Calculated properties

1. m-ZrO2, Zr-site vanadium, charge +2, spin 1/2, about C1 symmetry, nucleus: Zr with 7 O at 2.03 to 2.23 Å, 2.22 Å from the atom with the most spin: HSE06 (remark: hardly checked against measurements for such a metal; a lower, rearranged state exists; the isotropic part is numerically unsure by about 3 MHz; the isotropic part lacks core polarization) smallest-magnitude principal value of the ⁹¹Zr hyperfine tensor 8.89 MHz, intermediate-magnitude principal value of the ⁹¹Zr hyperfine tensor 9.87 MHz, ⁹¹Zr principal hyperfine coupling constant of largest magnitude 10.8 MHz